{"compound": "Na3Ba3As2Bi", "system": "(10-10) film, about 7 Å thick (on the ordered crystal's own axes), with Ca for the outermost Ba", "method": "r2SCAN", "conduction band minimum below the vacuum level [eV]": 2.55}
{"compound": "C4Mo2SiTi", "space_group": "P3m1", "method": "PET-OMAD-S (machine-learned potential)", "remark": "doubtful: it relaxed to a cell whose proportions differ from the given one's by over 8%", "atomic volume [Å³ per atom]": 12.0}
{"compound": "F2Ra2Te", "space_group": "I4/mmm", "system": "(100) slab, film thickness 4.4 Å", "method": "PBEsol", "IP [eV]": 3.40}
{"compound": "Ba3Sc2ZrO9 (barium scandium zirconium oxide)", "space_group": "P-3m1", "system": "neutral vacant O site (next to 2 Sc), calculated in a cell of 30 atoms", "method": "r2SCAN", "average nearest-neighbor outward relaxation at the defect site [angstrom]": 0.208, "largest displacement of a host atom [angstrom]": 0.261}
{"compound": "LaRuCo2", "space_group": "R3m", "system": "(11-20) surface, 8.3 Å film", "method": "SevenNet-l3i5 (machine-learned potential)", "surface energy [J/m2]": 1.57}
{"compound": "CsRbMgSn", "space_group": "Amm2", "method": "r2SCAN+D3(BJ)-ATM", "calculated largest gap near EF [eV]": 0.421, "calculated E_LUMO − E_HOMO [eV]": 0.421}
{"compound": "SrNiO3 (strontium nickelate)", "space_group": "P6_3mc", "method": "HSE06", "average electron effective mass [m0]": 1.57}
{"compound": "Sr2Ni4SnSb3", "space_group": "P-4m2", "system": "neutral Sn-on-Sr antisite, 30-atom cell, from the pure elements", "method": "r2SCAN", "formation energy E_f [eV]": 2.92}
{"compound": "RaHfO3", "space_group": "Pm-3m", "system": "neutral Ra-on-Hf antisite, 35-atom cell", "method": "r2SCAN", "average nearest-neighbor outward relaxation at the defect site [angstrom]": 0.245, "largest displacement of a host atom [angstrom]": 0.260}
{"compound": "intermetallic Sc3In5", "space_group": "Cmmm", "system": "neutral vacant In site (site 1 of 3), calculated in a cell of 32 atoms", "method": "HSE12s", "average DOS within approximately ±0.4 eV of the Fermi level [states/eV per atom]": 0.488}
{"compound": "LaAuN", "space_group": "P4/nmm", "system": "(100) surface, 7.3 Å film", "method": "r2SCAN", "average nearest-neighbor distance [angstrom]": 2.303, "slab thickness between the outermost nuclei [angstrom]": 5.292, "minimum atomic pair distance r_min [angstrom]": 2.199}
{"compound": "Ba5AuAg4", "space_group": "P4/mmm", "method": "r2SCAN", "lattice parameter a [angstrom]": 4.072, "cell length c [angstrom]": 20.23}
{"compound": "Sc4NS", "space_group": "C2/m", "system": "C substituting for S, 1 in 6", "method": "r2SCAN", "average DOS within approximately ±0.4 eV of the Fermi level [states/eV per atom]": 0.628}
{"compound": "Cu6GeSe8Ti", "space_group": "I-4m2", "method": "HSE06", "average DOS within approximately ±0.4 eV of the Fermi level [states/eV per atom]": 0.471}
{"compound": "As3GaIn3P", "space_group": "P3m1", "system": "(11-20) slab, film thickness 8.4 Å", "method": "HSE06", "IP [eV]": 5.59}
{"compound": "As2Ga6P3Sb", "space_group": "Pm", "system": "neutral vacant Ga site (site 3 of 6), relative to the pure elements, supercell of 24 atoms", "method": "LDA", "remark": "doubtful: it includes the strain energy of another functional's geometry", "formation energy E_f [eV]": 2.87}
{"compound": "BiS2Sc4Te", "space_group": "Pmmm", "method": "r2SCAN", "E_form [eV/atom]": -1.40}
{"compound": "TaSn3S8 (tantalum tin sulfide)", "space_group": "P-3m1", "system": "Se atom occupying a S lattice site (site 4 of 4), sublattice concentration 1/24", "method": "r2SCAN", "average DOS within approximately ±0.4 eV of the Fermi level [states/eV per atom]": 0.176}
{"compound": "intermetallic Sc4FeRh3", "space_group": "I4/mmm", "system": "neutral Sc on the Rh site (site 2 of 2), relative to the pure elements, supercell of 32 atoms", "method": "r2SCAN", "formation energy E_f [eV]": 3.12}
{"compound": "Pb3S2Se2Sn", "space_group": "P4/mmm", "system": "(110) slab, film thickness 8.9 Å", "method": "HSE06", "IP [eV]": 4.47}
{"compound": "Ag2GeSeTe2", "space_group": "Cmc2_1", "method": "r2SCAN", "E_form [eV/atom]": -0.12}
{"compound": "intermetallic PdAuSn", "space_group": "I4mm", "system": "(110) slab, film thickness 12.5 Å", "method": "r2SCAN", "vacuum work function [eV]": 4.65}
{"compound": "SrPdP (strontium palladium phosphide)", "space_group": "P2_13", "system": "(001) slab, film thickness 6.4 Å", "method": "HSE06", "vacuum work function [eV]": 3.81}
{"compound": "Be2ZnTe3 (beryllium zinc telluride)", "space_group": "Cc", "method": "MACE-MPA-0 (machine-learned potential)", "E_form [eV/atom]": -0.42}
{"compound": "intermetallic CuAl7", "space_group": "P4/mmm", "system": "Mn atom occupying a Cu lattice site, sublattice concentration 1/8", "method": "r2SCAN", "average DOS within approximately ±0.4 eV of the Fermi level [states/eV per atom]": 0.355, "spin polarization P close to the Fermi level [%]": -2.07, "largest single-site spin moment (m_max) [μ_B]": 3.309}
{"compound": "Sc4FeBi", "space_group": "C2/c", "method": "HSE06", "calculated band gap Eg [eV]": 0.00}
{"compound": "intermetallic LaScGa6", "space_group": "P4/mmm", "system": "neutral vacant Sc site, calculated in a cell of 32 atoms", "method": "r2SCAN+SOC", "average DOS within approximately ±0.4 eV of the Fermi level [states/eV per atom]": 0.440}
{"compound": "ordered Rb0.2K0.8F", "space_group": "C2/m", "system": "(110) slab, film thickness 10.8 Å", "method": "HISS", "IP [eV]": 7.56}
{"compound": "ScCuGe (scandium copper germanide)", "space_group": "P-62m", "system": "(10-10) slab, film thickness 22.3 Å", "method": "PBEsol", "surface energy [J/m2]": 1.88}
{"compound": "FrCuAs", "space_group": "C2/m", "method": "PET-MAD-S 1.6 (machine-learned potential)", "incompressibility [GPa]": 25}
{"compound": "intermetallic Ni2InSn", "space_group": "Pmm2", "system": "Ag atom occupying a Ni lattice site (site 1 of 4), sublattice concentration 1/12", "method": "r2SCAN+SOC", "remark": "doubtful: the average over energy may be far from the value at the Fermi level itself, and can even change the other way", "average DOS within approximately ±0.4 eV of the Fermi level [states/eV per atom]": 0.485}
{"compound": "CuAl2-type iron distannide", "method": "mBEEF", "remark": "not the ground state", "average DOS within approximately ±0.4 eV of the Fermi level [states/eV per atom]": 0.538, "spin polarization P close to the Fermi level [%]": -20.17, "largest single-site spin moment (m_max) [μ_B]": 2.420, "experimental value": "ordered moment 1.64 μB (C16 (CuAl2 type), for Fe, 5 K)"}